CaYAgTe3 in Cmcm, no. 63 by PET-MAD-S 1.6 (machine-learned potential) -> E_form -1.36 eV/atom
Rb2AgBiCl6 in Fm-3m by PBEsol -> E_form -1.33 eV/atom
CdHgZn2TeSe3 in Cm by PBEsol -> E_form -0.45 eV/atom
HfIn3N4 in Pm-3m, no. 221 by PET-OMAD-S (machine-learned potential) -> E_form -0.28 eV/atom